Simulation summary

Within DFT-HSE06, the Rh 3d5/2 core level of Rh2 Si2 Y1 in I4/mmm is found to have an electron binding energy with the Fermi level taken as zero of 305.90 eV.